- LiV3O6 (space group Cm): DFT-r2SCAN largest site-resolved magnetic moment 1.33 μB, μ_0M_s 0.48 T
- NaCl-type cerium(III) nitride: DFT-r2SCAN (remark: the magnetic order is undecided) largest site-resolved magnetic moment 0.60 μB, μ_0M_s 0.25 T, abs((N_↑ − N_↓)/(N_↑ + N_↓)) at EF 66 %, ferromagnetic stabilization energy relative to the lowest competing magnetic order 2.7 meV per magnetic atom
- monoclinic CrMnSi2O6 (space group C2/c): r2SCAN+U+rVV10 largest site-resolved magnetic moment 4.22 μB, μ_0M_s 0.00 T, ferromagnetic stabilization energy relative to the lowest competing magnetic order -20.5 meV per magnetic atom
- Rb2NiPtF6 (space group I4/mmm): r2SCAN+U largest site-resolved magnetic moment 1.71 μB, μ_0M_s 0.00 T, ferromagnetic stabilization energy relative to the lowest competing magnetic order -5.7 meV per magnetic atom